Q: What does HSE06 give for N$_{P}$–O$_{P}$ in GaP (charge 0, spin 1/2, about Cs symmetry, nucleus: P with 4 Ga at 2.35 to 2.38 Å, 5.51 Å from the atom with the most spin) (remark: the isotropic part lacks core polarization)?
A: The isotropic ³¹P hyperfine coupling a is 39.2 MHz and the axial ³¹P hyperfine coupling b (A∥ = a + 2b) is 4.09 MHz.